N_O with an additional F near the a-SiO2/a-InGaZnO4 interface, model 2, depth in a-InGaZnO4 = 1.5 Å, relative to interface 1
functional: HSE
remark: one site in one model; the glass itself may hold the carrier; includes a wider rearrangement of the stack; this method missed its lab check
thermodynamic transition level ε(0/-1) relative to the valence band maximum of amorphous InGaZnO4: 2.54 eV